We ran rSCAN on a sheet of In2Te3 (on the lattice of Sb2Te3) (remark: doubtful) and found that its density of states within about 0.2 eV of the Fermi level is 0.279 states/eV per atom.
When BN (boron nitride) (P-6m2) is calculated with rVV10, the lowest optical phonon at the zone centre (negative if imaginary) is 50.33 cm⁻¹.